According to PBE0-D3(BJ)/SMD//B3LYP-D4, the aqueous cleavage of the Si-O bond of Si(C3H7)(OH)2-OSiH3 (a cluster model of a low-k film or a silane's monolayer) by HF (1 M etchant, 3 more waters treated explicitly, associative channel) (remark: this method missed its lab check) has a relative Gibbs energy of the pre-reactive complex (25 °C, separated reactants as zero) of 15.1 kJ/mol, a first transition-state free energy with respect to infinitely separated reactants (silicon–fluorine bond formation and hydrogen transfer, 25 °C) of 67.2 kJ/mol, a free-energy difference at 25 °C (first intermediate, an adduct, minus separated reactants) of 60.7 kJ/mol, a Gibbs free energy of the second intermediate (adduct) relative to the separated reactants at 25 °C of 51.3 kJ/mol and a Gibbs free energy of the product complex relative to the separated reactants at 25 °C of 8.2 kJ/mol.
At the transition-state theory on r²SCAN+rVV10 level, (dimethylamino)trimethylsilane adsorbed on Si0.5Ge0.5(100), with OH on each dimer's Si and H on its Ge, on alternate sides of the row (1.22 nm² surface unit cell, gas-phase pressure of 10 Pa) (remark: not checked against measurements; one random arrangement of the alloy) shows a log10 of the equilibrium site occupancy (fraction of sites) by the intact molecule at 250 °C, neglecting reactions of -6.3.
At the B2GP-PLYP-D3(BJ)//ωB97X-D3(BJ) level, the reaction CHF2CHF2(g) → CHF2CF2(g) + H(g) (parent molecule: 1,1,2,2-tetrafluoroethane) (remark: not checked against measurements) shows a dissociation energy at 0 K of 4.30 eV.
At the RPA@PBEsol//r²SCAN+rVV10 level, the reaction O(surface) + 2 HF(g) → 2 F(surface) + H2O(g) on initially clean amorphous InGaZnO4 with 3.4 O atoms per nm² each replaced by 2 F (1.16 nm² supercell) (remark: not checked against measurements; a rebuilt layer, which a real surface needn't reach; one patch of a glass that a learned potential made) shows a coverage-averaged reaction energy, 0 → this coverage of -1.80 eV.